crystal; symmetry; case; theory; result
RbBrF; I4/mmm, #139; -; DFT (LDA); mean atomic volume 24.1 Å^3/atom
CsK3H4S4; R3m, #160; -; DFT-PBEsol; mean atomic volume 24.6 Å^3/atom
Li2AgAsS4; I-42m, #121; -; DFT-r2SCAN; directionally averaged hole effective mass (harmonic mean) 1.294 m₀
HfTi2Fe6Sn3; Immm, #71; -; HISS; mixing enthalpy with respect to Fm-3m TiFe2Sn and Fm-3m HfFe2Sn 10.91 meV per atom
BaMg2O3; Immm, #71; -; DD-r2SCANH; computed band gap Eg 6.05 eV
Se4O9; R-3, #148; -; r2SCAN+D3(BJ); CBM effective mass 1.60 m₀
Ba2Cu3S5; Cmmm, #65; biaxially strained by +3% in the (001) plane, cell otherwise fixed; PET-MAD-S 1.6 (machine-learned potential); min. optical phonon freq. at Γ (imag. as negative) 37.38 cm-1
CoPt3; Pm-3m, #221; shear strain of +2.4% between the [110] and [001] directions; DFT-r2SCAN; "mean nearest-neighbour distance 2.714 Å; smallest first-neighbour distance of platinum 2.714 Å; d_max from Pt to its first coordination shell 2.760 Å"
Ta5NbS4; Cmmm, #65; -; r2SCAN+D3(BJ); "max. Γ phonon freq. (computed cell) 324.3 cm-1; mixing enthalpy with respect to I4/mmm Nb3S2 and I4/mmm Ta3S2 7.827 meV per atom"
Al7P4Sb3; R3, #146; -; DFT-r2SCAN; CBM effective mass 0.32 m₀
FrCsAt2; P4/mmm; -; DFT-PBEsol; mean atomic volume 50.1 Å^3/atom
TaIr2Cu; I4/mmm, #139; biaxially strained by +1.6% in the (001) plane, cell otherwise fixed; DFT-PBEsol; computed band gap Eg 0.00 eV